Simulation summary

gamma-magnesium dihydride (space group Pbcn), input symmetry: Pca21, No. 29 by HSE06 => calculated band gap 4.7 eV
zirconium(IV) silicate (space group P-4m2), cell parameters taken from ZrTiO4 by PBEsol => hole mass (harmonic mean over directions) 0.655 m_e
C2 Ge2 Si3 Sn1 (space group Amm2) by MACE-MPA-0 (machine-learned potential) (remark: doubtful: it relaxed to a cell whose proportions differ from the given one's by over 8%) => volume 17 Å³/atom
bismuth iron oxide (space group R3c), spin-unpolarized by r2SCAN (remark: doubtful: it includes the strain energy of another functional's geometry) => energy relative to the ferromagnetic start 976.3 meV per Fe atom
Br1 Ta2 (space group C2/m) by PET-MAD-S 1.6 (machine-learned potential) => volume 19 Å³/atom
Mn1 Pd1 (space group Pm-3m) by WC => density of states within about 0.4 eV of the Fermi level 0.570 states/eV per atom, largest spin moment on one atom 3.891 μB; vs experimental value: Mn1 Pd1 (P4/mmm): ordered moment 4.4 μB (for Mn, neutron diffraction)
In2ScAlO6 (space group P4/mmm) by PW91 => volume 12 Å³/atom
K2NiF4-type dibarium stannate, (001) biaxial strain, ε = -1.2% by CHGNet 0.3.0+D3(BJ) (machine-learned potential) (remark: without LO-TO splitting) => highest zone-center phonon frequency 588 cm-1
S1 Ta1 Te1 (space group R3m) by revPBE => density of states within about 0.2 eV of the Fermi level 0.955 states/eV per atom, mean Fermi velocity 2.202 10⁵ m/s
rock-salt PbSe (space group Fm-3m) by GW (G₀W₀@LDA) => calculated smallest direct gap 0.435 eV; vs experimental value: smallest direct gap 0.29 eV (rocksalt, 300 K)
WPtSe4 (space group P2/m), at 1.5 GPa by optB88-vdW => volume 22 Å³/atom
rubidium hydroxide (space group Cmcm), (001) biaxial strain, ε = -1% by revPBE (remark: doubtful: it relaxed to a cell whose proportions differ from the given one's by over 8%; without LO-TO splitting) => highest zone-center phonon frequency 3605 cm-1
ScCu2InO4 (space group P-3m1) by WC (remark: doubtful) => hole mass (harmonic mean over directions) 2.136 m_e
Co5PdGe2Si (space group Amm2), on the lattice of Pt5PdGe2Si by PBE => net magnetic moment 0.6 μB/atom
palladium ditelluride, 2D sheet by r2SCAN => ionization energy 5.3 eV
ordered Zr0.5Hf0.5Cu (space group Pmma) by PBE+SOC => calculated band gap 0.0 eV
niobium(IV) oxide (space group C2/m), (100) biaxial strain, ε = +2.4% by r2SCAN (remark: doubtful: the gap is so narrow that the bands may be crossed or inverted) => calculated smallest direct gap 0.458 eV
ordered Hf0.875Zr0.125N (space group P-6m2), (10-10) biaxial strain, ε = +2% by MACE-MPA-0 (machine-learned potential) => volume 12 Å³/atom
AlB7N8 (space group Cmm2), -1.5% uniaxial strain along [100], other dimensions held by MACE-MPA-0+D3(BJ) (machine-learned potential) (remark: doubtful: it relaxed to a cell whose proportions differ from the given one's by over 8%) => energy relative to the unstrained cell 4.381 meV/atom, uniaxial stress, positive in tension -9.200 GPa
La1 N3 O6 (space group R3m) by PBEsol => lattice constant a 10.32 Å, lattice constant c 4.279 Å, density 3.498 g/cm³, mean distance to the nearest neighbour 1.381 Å, shortest distance from O to its first shell of neighbours 1.247 Å, longest distance from O to its first shell of neighbours 1.270 Å
O6 Pb1 Ru2 Zr1 (space group P4/mmm) by r2SCAN => net magnetic moment 0.2 μB/atom
Co2 Fe1 Pd1 (space group P4/mmm) by PBE => net magnetic moment 1.6 μB/atom
cubic perovskite NdAlO3 (space group Pm-3m) by MACE-MPA-0 (machine-learned potential) => formation energy -3.4 eV/atom; vs experimental value: NdAlO3 (perovskite, R-3c): formation enthalpy -1794.1 kJ/mol (298 K)
Co1 F4 Li1 (space group P21/c) by PBEsol (remark: not the ground state) => net magnetic moment 0.7 μB/atom